DFT results

1. Al₇Ag₃Y₃Ge (space group Cm), closely spaced dopants: DFT (r2SCAN) density of states N(E) averaged over approximately EF ± 0.4 eV 0.367 states/eV per atom, pair binding energy (negative = bound) 0.052 eV
2. Al₃Ag₇Ca₂ (space group P2/m): r2SCAN+rVV10 density of states N(E) averaged over approximately EF ± 0.4 eV 0.382 states/eV per atom
3. TiCuAl6 (space group P4/mmm), neutral B interstitial, 32-atom cell: hybrid DFT (HSE06) density of states N(E) averaged over approximately EF ± 0.4 eV 0.376 states/eV per atom
4. L21 SnCo₂Mn, As substituting for Mn, on 1 of 8 sublattice sites: DFT (PBEsol) density of states N(E) averaged over approximately EF ± 0.4 eV 0.433 states/eV per atom, electron spin polarization in an energy window around EF 34.52 %, total spin magnetic moment of the cell 38.08 μB, largest local spin magnetic moment μ_spin 3.235 μB